Calculations on CH3C(C)CHC(C)CH3* dissociation into CH3C(C)CH* and CH3CC* on N-precovered Ru(0001) (3.9 N/nm²) (slab cell with a surface area of 1.02 nm²) with harmonic transition-state theory on RPBE//rev-vdW-DF2 (remark: the layer rearranges into a higher form than its reference, and a lower one may exist; the search may have missed a lower arrangement of the layer) yield a log10(k1/s⁻¹), forward step, T = 200 °C of -1.3, a log10(k1/s⁻¹), forward step, T = 300 °C of 1.3, a log10(k1/s⁻¹), forward step, T = 400 °C of 3.1 and a common logarithm of the rate constant of the back reaction in s⁻¹ per site, at 300 °C and unit coverages of 6.0.